Computed values

Within M06-SX, Ir1 O4 Pd1 (Cmmm, orthorhombic) ((001) plane strained biaxially by +2.25%, remaining dimensions unchanged) is found to have a theoretical band gap of 0.0 eV. MgLuCu3Ag (R3m) was studied in r²SCAN, where its theoretical band gap equals 0.0 eV. zinc monosulfide (P63mc, hexagonal) (uniaxial [1-100] strain of +1%) was studied in r2SCAN+D3(BJ)-ATM, where its theoretical band gap equals 2.7 eV. As measured, unstrained ZnS (β (cubic)) has a band gap of 3.6 eV (direct). Within r2SCAN+rVV10, Hg3 Mg4 S6 Se1 (R3m, rhombohedral) (at a pressure of 1 GPa) is found to have a theoretical band gap of 0.6 eV. iridium (-0.8% (111) biaxial strain) was studied in HSEsol, where its theoretical band gap equals 0.0 eV. Measurements on unstrained Ir (fcc, Fm-3m) find a band gap of 0 eV (a metal, no gap). Ag2 C4 K1 N4 Na1 (P2/m, monoclinic) (at a pressure of 2 GPa) was studied in HSE06, where its theoretical band gap equals 4.2 eV. Ba1 Sr1 (Pmmn, orthorhombic) was studied in r²SCAN, where its theoretical band gap equals 0.0 eV. Cd1 Ge1 In2 Sb4 (I-42m, tetragonal) was studied in r²SCAN, where its theoretical band gap equals 0.0 eV. Within RS-DDH, Ag1 K3 Se4 Zn2 (Cm, monoclinic) is found to have a theoretical band gap of 2.7 eV. Al1 As1 Ga1 N1 (P2221, orthorhombic) ((010) plane strained biaxially by +2%, remaining dimensions unchanged) was studied in N12-SX, where its theoretical band gap equals 0.0 eV. α-stannous sulfide (Pnma, orthorhombic) (uniaxial strain ∥ [010]: -2.25%, transverse dimensions constant) was studied in GLLB-SC, where its theoretical band gap equals 1.2 eV. As measured, unstrained SnS (orthorhombic, Pnma) has a band gap of 1.09 eV (300 K, direct). Within r2SCAN0+SOC, Al2 B3 Ga2 Sb7 (I-4m2, tetragonal) is found to have a theoretical band gap of 1.1 eV.